PBE run on PdV7 [Pm-3] finished: enthalpy of formation = -0.08 eV/atom
r2SCAN run on GaBP2O8 [I-4] finished: atomic volume = 12.5 A^3/atom
r2SCAN run on IrRu4Mg2Si3 [R-3m] finished: density = 9.21 g/cc, cohesive energy of the solid = 5.52 eV/atom, density of states at the Fermi level = 0.55 per eV per atom
r2SCAN run on strontium orthosilicate [Fd-3m] finished: net spin moment = 0.00 Bohr magnetons per atom
PBE run on thallium oxyfluoride [P4/nmm] finished: atomic volume = 14.9 A^3/atom
r2SCAN run on IrRhO4 [P2_1/c] (remark: metallic, and in good metals electrons carry most of the heat) finished: Debye sound velocity = 3.65 km/s, longitudinal sound velocity along the fastest direction = 7.99 km/s, minimum acoustic velocity v_min over all propagation directions = 1.78 km/s, polycrystalline acoustic impedance = 63.1 MRayl, Cahill minimum thermal conductivity κ_min at room temperature = 1.26 W/(m K)
DD-r2SCANH with spin-orbit coupling run on Cu2K2GeS4 [I222] finished: Eg^dir − Eg (DD-r2SCANH) = 0.08 eV
PBE run on LiCo6Ge4P2 [P6/mmm] finished: atomic volume = 12.4 A^3/atom
PBE run on Tl2Ba [P6_3/mmc] finished: enthalpy of formation = -0.40 eV/atom
r2SCAN+U run on FeCsO2 [Cc] finished: atomic volume = 18.5 A^3/atom
r2SCAN+U run on CrNa2KF6 [Fm-3m] finished: atomic volume = 16.1 A^3/atom
PBE run on InAlF4 [C2] finished: enthalpy of formation = -2.86 eV/atom
r2SCAN run on VCuNaF6 [P4_2nm] finished: density = 3.85 g/cc, decomposition energy (negative if stable) = 29 meV per atom, cohesive energy of the solid = 4.40 eV/atom
HSE06 run on cesium tellurium iodide [Fm-3m] finished: calculated bandgap energy = 1.70 eV [measured: band gap 1.5 eV (indirect)]
r2SCAN+U run on AgWF8 [P4/nmm] finished: enthalpy of formation = -2.31 eV/atom
PBE run on Fe3MnB4 [Pmc2_1] finished: largest site-resolved magnetic moment = 1.81 Bohr magnetons, magnetization = 0.98 T, abs(P(EF)) = 61 %, energy gain of the FM state over the most stable alternative spin configuration = 9 meV per magnetic atom
PBE run on RuLuSi [Pnma] finished: density = 9.74 g/cc, decomposition energy (negative if stable) = -37 meV per atom, cohesive energy of the solid = 5.99 eV/atom, density of states at the Fermi level = 0.78 per eV per atom
r2SCAN run on InCsCl3 [Fm-3m] finished: electronic contribution to the dielectric constant from r2SCAN = 3.88
r2SCAN+U+rVV10 run on iron(II) bromide [Pnnm] finished: calculated direct gap Eg^dir = 3.03 eV
r2SCAN run on LaAlGe [P-6m2] finished: density = 5.58 g/cc, decomposition energy (negative if stable) = 15 meV per atom, cohesive energy of the solid = 4.59 eV/atom, density of states at the Fermi level = 0.20 per eV per atom
r2SCAN+D4 run on SeCl4SO3 [P3] finished: net spin moment = 0.00 Bohr magnetons per atom
r2SCAN run on NiZr4S8 [F-43m] finished: enthalpy of formation = -1.63 eV/atom
r2SCAN+U fit to orders, Monte Carlo run on VFe3O6 [R-3], transition: Curie finished: Curie temperature from exchange parameters fitted to energies of magnetic configurations = 692 K
r2SCAN run on Mo4Nb3N5 [P-6m2] finished: bulk modulus B0 = 325 GPa
r2SCAN+rVV10 run on B2 BeTi finished: enthalpy of formation = -0.16 eV/atom
r2SCAN run on ZrHfN2 [R-3m] finished: enthalpy of formation = -1.92 eV/atom
r2SCAN+rVV10 run on Fe2SrBaO5 [C2] finished: enthalpy of formation = -2.37 eV/atom
r2SCAN run on Ti3Ca2O8 [C2/m] finished: density = 3.65 g/cc, decomposition energy (negative if stable) = 5 meV per atom, cohesive energy of the solid = 6.56 eV/atom
r2SCAN run on barium rhodate [Cmcm] finished: density = 7.18 g/cc, decomposition energy (negative if stable) = 117 meV per atom, cohesive energy of the solid = 4.95 eV/atom, density of states at the Fermi level = 0.22 per eV per atom
r2SCAN run on Be4MnSc [P6_3mc] finished: enthalpy of formation = -0.17 eV/atom
PBE run on BiCs [P2_12_12_1] finished: net spin moment = 0.00 Bohr magnetons per atom
r2SCAN run on Hg13Mn2Li2O3 [C2/m] finished: density = 11.32 g/cc, decomposition energy (negative if stable) = 27 meV per atom, cohesive energy of the solid = 1.87 eV/atom, density of states at the Fermi level = 0.29 per eV per atom